Simulation summary

1. cubic gold [Fm-3m], bound vacancy–nitrogen pair, N next to 3 Au: r2SCAN smallest ħω of the three localized N modes in a rigid host lattice 43 meV, intermediate ħω of the three localized N modes in a rigid host lattice 50 meV, highest of the three localised-mode energies of nitrogen (frozen host) 50 meV